Simulation summary

When Ta5SnH4 [P-4m2] is calculated with a learned potential, the height above the crystal of the lowest other structure that a search finds, as a learned potential, and not DFT, relaxes both is -29 meV per atom. We ran a learned potential on K2Pt2B [Fd-3m] and found that its height above the crystal of the lowest other structure that a search finds, as a learned potential, and not DFT, relaxes both is -373 meV per atom. We ran a learned potential on Li6NiZn2Si3 [Imm2] and found that its height above the crystal of the lowest other structure that a search finds, as a learned potential, and not DFT, relaxes both is 86 meV per atom.